Simulation summary

According to r2SCAN meta-GGA, Ga2Nb2Y (#139) has a reflectance at a wavelength of 450 nm of 53 %, a reflectance at a wavelength of 550 nm of 50 %, a reflectance at a wavelength of 633 nm of 42 % and a reflectance at a wavelength of 650 nm of 41 %.